Computed values

clean Co(0001) surface, surface Co atom (bonded to 9 Co, and to O and C of the adsorbate; 0.1 Å above the adsorbate-free surface's top heavy atom; one of 2 alike) beside the adsorbed product of the step Ru(dmbd)(CO)3 → Ru(dmbd)(CO)2* + CO* (dmbd = 2,3-dimethylbutadiene), at a coverage of 1.19/nm² by r2SCAN on r2SCAN+rVV10 geometries (remark: the product may have lower forms) -> ground-state Bader charge of Co 0.18 e, final-state Bader charge of Co, including the core-hole charge 0.06 e, ground-state spin moment localized on Co 1.77 μ_B, μ_spin(Co) with the core hole 0.49 μ_B
(111)-oriented CoSi2 with a bare surface ending in the atomic planes Si, Co, Si, surface Co atom (bonded to 7 Si, and to Hf of the adsorbate; 0.5 Å below the adsorbate-free surface's top heavy atom) beside intact adsorbed HfCl4, at a coverage of 0.91/nm² by r2SCAN on r2SCAN+rVV10 geometries (remark: at best metastable, as a reacted form is lower) -> ground-state Bader charge of Co -1.21 e, final-state Bader charge of Co, including the core-hole charge -0.92 e